Simulation summary

Ba3Mn2O8 (R-3m), temperature: 100, grain: 150 by Boltzmann equation in r²SCAN => mean width of the phonons, as a share of their frequency, at 100 K by the Boltzmann equation in r2SCAN 1.94 %, share of the lattice thermal conductivity that is tunnelling between modes at 100 K by the Boltzmann equation in r2SCAN 4.46 %
CuSbS (Pnma), temperature: 300, bands: hse06, doping: 19 by Boltzmann transport at a constant relaxation time (r²SCAN's bands fitted to HSE06's, with spin-orbit coupling) => Seebeck coefficient with 10¹⁹ holes per cm³ at 300 K from the bands alone 217 μV/K, conductivity mass with 10¹⁹ holes per cm³ at 300 K 0.46 mₑ, complexity factor with 10¹⁹ holes per cm³ at 300 K 1.2, peak power factor with holes at 300 K for 10 fs 4.1 μW/(cm K²), peak power factor with holes at 300 K for 10 fs along the best axis 5.1 μW/(cm K²), ratio of the best axis's peak power factor with holes at 300 K to the worst axis's at that doping 1.5
NaCuSn2 (Cmcm) by r2SCAN => density 5.96 g/cm³, energy above competing phases 41 meV/atom, cohesive energy 2.98 eV/atom, states at Fermi level 0.27 per eV per atom
Mg2Ga2S5 (P-3m1) by r²SCAN+rVV10 => formation energy -1.22 eV per atom